| formula | space group | case | functional | mean atomic volume [Å³/atom] |
|---|---|---|---|---|
| trinickel silicide (Ni3Si) | Pm-3m | P = 5 GPa | revPBE | 10.7 |